Relaxed structures from a DFT study of the gas-phase insertion NiCl2 + SiHCl → Ni(SiHCl2)Cl

They can include metastable forms and fragments. Learned potentials proposed many of the starting structures.

The reactants' complex (3 Cl, 1 H, 1 Ni and 1 Si atoms, triplet), relaxed in ωB97X-D3(BJ):
6
pbc="F F F"
Ni 0.666 1.052 -0.192
Cl 2.035 1.389 -1.735
Cl -1.57 0.815 -0.287
Si -1.28 -1.128 0.934
H -0.657 -1.778 -0.283
Cl 0.806 -0.35 1.562
